Simulation summary

According to HISS, hexagonal ordered Hf2In0.5Ga0.5N(11-20) surface [P-6m2] (film 4.8 angstroms in thickness) has a density of states within about 0.2 eV of the Fermi energy of 0.500 states/eV per atom.
According to DFT-HSE06, monoclinic AgSbSe3 [C2/m] has a density of states within about 0.2 eV of the Fermi energy of 0.454 states/eV per atom.
At the DFT-r2SCAN level, rhombohedral PdAu2(10-11) surface [R-3m] (film 13.5 angstroms in thickness) (remark: doubtful) shows a density of states within about 0.2 eV of the Fermi energy of 0.449 states/eV per atom.
According to DFT-HSE06, rhombohedral V2CGe [R3m] has a density of states within about 0.2 eV of the Fermi energy of 0.451 states/eV per atom and a mean magnitude of the group velocity on the Fermi surface of 3.114 10⁵ m/s.
At the DFT-r2SCAN level, Mg4ZrAg5 [P4/mmm] shows a density of states within about 0.2 eV of the Fermi energy of 0.448 states/eV per atom.
According to DFT-HSE06, trigonal HfZrCSb(11-20) surface [P-3m1] (film 8.5 angstroms in thickness) has a density of states within about 0.2 eV of the Fermi energy of 0.296 states/eV per atom.
According to DFT-PBEsol, the (11-20) surface of Ti2GaC [R3m] (6.1 Å film) has a density of states within about 0.2 eV of the Fermi energy of 0.841 states/eV per atom.
According to DFT-HSE06, the (100) surface of V7Ge [I4/mmm] (4.2 Å film) has a density of states within about 0.2 eV of the Fermi energy of 0.542 states/eV per atom.
At the r2SCAN+D3(BJ)-ATM level, orthorhombic Zr3TaN2(010) surface [Cmcm] (film 11.0 angstroms in thickness) shows a density of states within about 0.2 eV of the Fermi energy of 0.648 states/eV per atom.
According to DFT-HSE06, tetragonal LaIr2GeSi(100) surface [I4mm] (film 4.1 angstroms in thickness) has a density of states within about 0.2 eV of the Fermi energy of 0.431 states/eV per atom.
According to DFT-PBEsol, monoclinic BaPdIn(001) surface [C2/m] (film 17.1 angstroms in thickness) has a density of states within about 0.2 eV of the Fermi energy of 0.657 states/eV per atom.
At the r2SCAN+SOC level, cubic Fr2TaCl6(111) surface [Fm-3m] (film 12.0 angstroms in thickness) shows a density of states within about 0.2 eV of the Fermi energy of 1.103 states/eV per atom.
At the vdW-DF3-opt1 level, tetragonal La2Au2Al [P4/mbm] shows a density of states within about 0.2 eV of the Fermi energy of 0.719 states/eV per atom.
At the DFT-PBEsol level, a (110)-oriented film of HfFeRhAl (roughly 9 Å in thickness, outermost Al sites occupied by In) shows a density of states within about 0.2 eV of the Fermi energy of 0.763 states/eV per atom, a spin polarization near E_F of -49.79 % and a maximum local spin moment of 1.457 μ_B.
At the DFT-PBEsol level, orthorhombic NiO2F(110) surface [C2221] (film 11.9 angstroms in thickness) shows a density of states within about 0.2 eV of the Fermi energy of 0.463 states/eV per atom, a spin polarization near E_F of 12.13 % and a maximum local spin moment of 0.827 μ_B.
According to r2SCAN+SOC, hexagonal Pt3Sn [P63/mmc] has a density of states within about 0.2 eV of the Fermi energy of 0.445 states/eV per atom.
According to DFT-r2SCAN, the (0001) surface of Nb3C2 [R-3c] (7.5 Å film) has a density of states within about 0.2 eV of the Fermi energy of 0.734 states/eV per atom.
At the TASK level, monoclinic RhIr2Te6(100) surface [C2/m] (film 10.0 angstroms in thickness) shows a density of states within about 0.2 eV of the Fermi energy of 0.432 states/eV per atom.
According to DFT-PBEsol, MgZr5Zn4 [P4/mmm] has a density of states within about 0.2 eV of the Fermi energy of 0.429 states/eV per atom, a Voigt–Reuss–Hill shear modulus of 42.28 GPa, a polycrystalline Young's modulus (Hill) of 111.7 GPa, an elastic constant C11 of 138.1 GPa, an elastic constant C12 of 89.23 GPa and an elastic constant C13 of 91.82 GPa.
At the r2SCAN+SOC level, trigonal Nb4W2Mo3 [P-3m1] shows a density of states within about 0.2 eV of the Fermi energy of 0.516 states/eV per atom.
At the DFT-r2SCAN level, monoclinic Au4AgSn(010) surface [C2/m] (film 13.2 angstroms in thickness) (remark: doubtful) shows a density of states within about 0.2 eV of the Fermi energy of 0.231 states/eV per atom.
According to rev-vdW-DF2, a (0001) film of Pt3Ag2 (about 12 Å thick, with Cu for the outermost Pt) has a density of states within about 0.2 eV of the Fermi energy of 0.338 states/eV per atom.
At the DFT-r2SCAN level, tetragonal CoPt5Ni4(110) surface [P4/mmm] (film 5.7 angstroms in thickness) shows a density of states within about 0.2 eV of the Fermi energy of 0.928 states/eV per atom, a spin polarization near E_F of -66.57 % and a maximum local spin moment of 2.295 μ_B.
At the DFT-HSE06 level, the (11-20) surface of La2Pt3PdSn2 [P3m1] (6.9 Å film) shows a density of states within about 0.2 eV of the Fermi energy of 0.436 states/eV per atom.
At the DFT-PBEsol level, tetragonal TiNi2Ga(110) surface [P4/mmm] (film 8.5 angstroms in thickness) shows a density of states within about 0.2 eV of the Fermi energy of 0.790 states/eV per atom.
According to DFT-PBEsol, hexagonal Pd6Ge2Sb(10-10) surface [P-62m] (film 6.2 angstroms in thickness) has a density of states within about 0.2 eV of the Fermi energy of 0.293 states/eV per atom.
At the DFT-r2SCAN level, orthorhombic V5Al(100) surface [Cmmm] (film 4.3 angstroms in thickness) shows a density of states within about 0.2 eV of the Fermi energy of 1.138 states/eV per atom.
At the DFT-r2SCAN level, the (100) surface of SrIrBN [P4/nmm] (16.9 Å film) shows a density of states within about 0.2 eV of the Fermi energy of 0.440 states/eV per atom.
According to DFT-PBEsol, tetragonal Zr4AuAg [P4/mmm] has a density of states within about 0.2 eV of the Fermi energy of 0.595 states/eV per atom, a Voigt–Reuss–Hill shear modulus of 43.45 GPa, a polycrystalline Young's modulus (Hill) of 116.5 GPa, an elastic constant C11 of 178.5 GPa, an elastic constant C12 of 70.43 GPa and an elastic constant C13 of 113.4 GPa.
According to DFT-r2SCAN, tetragonal Nb5Mo4(110) surface [I4/mmm] (film 20.4 angstroms in thickness) has a density of states within about 0.2 eV of the Fermi energy of 0.768 states/eV per atom.
At the r2SCAN+SOC level, IrCu [C2/m] shows a density of states within about 0.2 eV of the Fermi energy of 0.980 states/eV per atom.
According to DFT-HSE06, orthorhombic Y3GaSe2(010) surface [Immm] (film 5.7 angstroms in thickness) has a density of states within about 0.2 eV of the Fermi energy of 0.268 states/eV per atom.